Simulation summary

Q: What does LDA give for ordered Si0.5Ge0.125Sn0.375 (Cmm2) (biaxially strained by +4.5% in the (001) plane)?
A: The frequency of the lowest Γ-point optical mode (negative values denote imaginary frequencies) is 64.77 cm^-1.

Task: estimate the r2SCAN result for Br1 Cl1 Cu1 Li4 N1 (Imm2) (biaxially strained by +1% in the (010) plane).
Answer: low-frequency dielectric constant 9.0

Task: estimate the PBEsol result for Cd1 Zr2 (I4/mmm).
Answer: density of states within about 0.2 eV of the Fermi energy 0.821 states/eV per atom, average v_F 3.514 10⁵ m/s, directionally averaged bare plasma frequency 4.306 eV, Drude ħω_p (ab-plane component) 4.337 eV, intraband plasma energy for polarisation parallel to the c axis 4.244 eV and ρ_0λ averaged over transport directions 13.03 10⁻¹⁶ Ω m²

Task: estimate the LDA result for Cu9Sn2Rh (Immm).
Answer: density of states within about 0.4 eV of the Fermi energy 0.439 states/eV per atom

Task: estimate the MACE-MPA-0 (machine-learned potential) result for BaSrBi2O2Te3 (Cm) (on the lattice of BaSrBi2O2Se3).
Answer: frequency of the lowest Γ-point optical mode (negative values denote imaginary frequencies) 37.34 cm^-1

Task: estimate the WC result for Al2 Mo1 Ru3 (Cmmm).
Answer: calculated VBM–CBM gap 0.00 eV

Q: What does r2SCAN give for Cd2 Hg1 Mg2 Te5 (R3m)?
A: The atomic volume is 34.7 Å3/atom.

Q: What does HSE06 give for FeSi (iron monosilicide) (Pm-3m) (external pressure of 9 GPa)?
A: The calculated VBM–CBM gap is 0.00 eV.
Experiment gives FeSi (P213) at ambient pressure a band gap of 0.04 eV (approximate value, correlation-induced gap).

Q: What does MS-B86bl give for Ni2GeO4 (nickel orthogermanate) (Fd-3m) (external pressure of 16 GPa)?
A: The atomic volume is 9.4 Å3/atom.

Q: What does r2SCAN give for Lu1 Se8 V2 Y1 (I-4) (+1.5% (001) biaxial strain, out-of-plane dimension fixed)?
A: The frequency of the lowest Γ-point optical mode (negative values denote imaginary frequencies) is 48.52 cm^-1.

Task: estimate the AM05 result for stannite copper zinc tin sulphide (uniaxially strained by +1.5% along [100]) (remark: doubtful: the gap is so narrow that the bands may be crossed or inverted).
Answer: calculated minimum direct energy gap 0.047 eV

Q: What does rMS-RPBEl give for F3 In1 V1 (Pm-3m)?
A: The atomic volume is 15.4 Å3/atom.